formula & symmetry & theory & ΔHf [eV/atom] & experiment \\
\hline
beta-U3O8 & - & r2SCAN+U & -3.37 & U3O8 (orthorhombic, Amm2): formation enthalpy = -3574.8 kJ/mol (298 K) \\
CsRbPaO4 & I4mm & r2SCAN & -2.66 & - \\
Fr3Ag2F9 & P-3m1 & r2SCAN & -2.01 & - \\
La12RhIr6 & R-3 & r2SCAN & -0.71 & - \\
InCoRbCl6 & C2, #5 & r2SCAN+U+rVV10 & -1.48 & - \\
CoY3Ca & Pm-3m, #221 & r2SCAN & 0.03 & - \\
Ga3InIr4La2 & P-4m2, #115 & r2SCAN & -0.75 & - \\
FeCuF6 & Fm-3m, #225 & r2SCAN+U & -2.14 & - \\
NpBi2O6 & Pnnm, #58 & r2SCAN & -2.05 & - \\
CsBiO3 & R-3 & r2SCAN & -1.24 & - \\
Ag2CuLa8 & C2/m, #12 & r2SCAN & -0.12 & - \\
Ca3Ni2Sn2 & Pbcm & r2SCAN & -0.53 & - \\
Pd4Sr2LiAs3 & P-4m2, #115 & r2SCAN & -0.86 & - \\
Ce4C2IBr4 & C2/m & r2SCAN+rVV10 & -1.54 & - \\
PtIrLa2C & P4/mmm, #123 & r2SCAN & -0.77 & - \\
Pt5Ni6Ge & Immm, #71 & r2SCAN & -0.15 & - \\
Ni7Cr & Fm-3m, #225 & r2SCAN & 0.04 & - \\
C10H17Cl3CuN4O & P-1, #2 & r2SCAN+rVV10 & -0.28 & - \\
Al3RhYLa2Si2 & Amm2, #38 & r2SCAN & -0.81 & - \\
C12H15N7O2 & P21/m, #11 & r2SCAN+rVV10 & -0.21 & - \\
K2Ni2NpS4 & C2/m & r2SCAN & -1.29 & - \\
BiAu2BaSb & P21/m, #11 & r2SCAN+rVV10 & -0.65 & - \\
AuLaBa2 & P4mm, #99 & r2SCAN & -0.38 & - \\
CrTh3N6 & Cmc21 & r2SCAN & -1.57 & - \\
NiBrF2 & R-3m, #166 & r2SCAN+U+rVV10 & -1.50 & - \\
CuIr2Nb & I4/mmm, #139 & r2SCAN & -0.43 & - \\
La5Te5S2 & C2/m, #12 & r2SCAN+rVV10 & -2.04 & - \\
In2Ba6N & Fm-3m, #225 & r2SCAN & -0.49 & - \\
AgK2 & P6/mmm, #191 & r2SCAN & 0.22 & - \\
Sn2In2Mg5 & C2/m, #12 & r2SCAN & -0.09 & - \\
LiRhI4O12 & P-1, #2 & r2SCAN+rVV10 & -0.62 & - \\
Rh5Si2B & Pbam & r2SCAN & -0.62 & - \\